First-principles data

According to HSE06, a (11-20)-oriented NaNiO₆I surface (P312) (7.4 Å film) has a calculated band gap of 2.70 eV.
At the HSE06 level, Ag (Fm-3m) shows a calculated band gap of 0.00 eV. In experiments on it, the band gap is 0 eV (a metal, no gap).
At the r²SCAN level, the (11-20) surface of TiV2C2 (R-3m) (10.3 Å film) shows a calculated band gap of 0.00 eV.
According to vdW-DF2, BaPdIn (C2/m) has a calculated band gap of 0.00 eV.
According to HSEsol, Sr₂BiF₂ (I4/mmm) has a calculated band gap of 0.00 eV.
At the r²SCAN+SOC level, Ta₄W (I4/m) shows a calculated band gap of 0.00 eV.
At the rev-vdW-DF2 level, the (100) surface of ZrCuSi2 (P4/nmm) (5.5 Å film) shows a calculated band gap of 0.00 eV.
At the PBEsol level, HfZr₅VSb₂ (Amm2) shows a calculated band gap of 0.00 eV.
According to HSEsol, a (100)-oriented Sc₂MnRh₃ surface (Cmmm) (6.5 Å film) has a calculated band gap of 0.00 eV.
At the HSE06 level, a (110)-oriented PdCrO₄ surface (I4₁md) (4.5 Å film) shows a calculated band gap of 2.15 eV.
According to HSE06+D3, SrBi₂O₄ (C2/m) has a calculated band gap of 3.96 eV.
According to r²SCAN, a (11-20)-oriented PdNiAuIn₂ surface (P3m1) (8.8 Å film) has a calculated band gap of 0.00 eV.
According to HSE12, the (010) surface of Mg2Zn2S3Te (Cm) (6.0 Å film) has a calculated band gap of 3.66 eV.
According to TASK, Nb₅VMo₆Si₄ (C2) has a calculated band gap of 0.00 eV.
According to HSEsol+SOC, a (100)-cut slab of Sc₃PdO (about 9 Å thick (on the ordered crystal's own axes), with Bi for the outermost Sc) has a calculated band gap of 0.00 eV.
According to HISS, a (100)-oriented Y₄CoAg surface (C2/c) (8.1 Å film) has a calculated band gap of 0.00 eV.
According to r²SCAN, a (0001)-oriented hexagonal LaH₃O₃ surface (7.6 Å film) has a calculated band gap of 4.78 eV.
At the r²SCAN level, a (11-20)-oriented HgGe₂S₂ surface (R-3m) (5.4 Å film) shows a calculated band gap of 1.06 eV.
At the HSE06 level, Ni₅Cu₂ (C2/m) shows a calculated band gap of 0.00 eV.
At the TM level, CrIr₃ (Pmmn) shows a calculated band gap of 0.00 eV.
According to HSE06, a (110)-oriented Mg₂Rh surface (I4/mmm) (11.2 Å film) has a calculated band gap of 0.00 eV.
According to r²SCAN+SOC, the (010) surface of Sc3SiTe2 (C2/m) (18.0 Å film) has a calculated band gap of 0.00 eV.
At the SOGGA level, Nb₃AlC (Cmcm) shows a calculated band gap of 0.00 eV.
According to HSE06, a free-standing 2D crystal of CdMn₂Br₆ (P-31m) (1 layer) has a calculated band gap of 4.25 eV.
According to PBEsol+D3(BJ), Al5InGa2Sb4As4 (P1) has a calculated band gap of 0.15 eV.
According to HSE06, a (0001)-oriented RuRh surface (P-3m1) (17.1 Å film) has a calculated band gap of 0.00 eV.
According to r²SCAN+SOC, a (100)-oriented SrMg₂PtGa surface (I4mm) (8.7 Å film) has a calculated band gap of 0.00 eV.
At the PBEsol level, a (100)-oriented VRh₂Pt surface (Ama2) (6.5 Å film) shows a calculated band gap of 0.00 eV.
At the r²SCAN level, Zr₂WCrMo₂ (C2/m) shows a calculated band gap of 0.00 eV.
According to HSEsol, a (010)-oriented MgCd₂Se₃ surface (Imm2) (19.2 Å film) has a calculated band gap of 2.27 eV.
According to mTASK, RhSn4 (Ccce) has a calculated band gap of 0.00 eV.
At the HSE06 level, a (001)-oriented Ti₄Nb₂Mo surface (P-1) (6.0 Å film) shows a calculated band gap of 0.00 eV.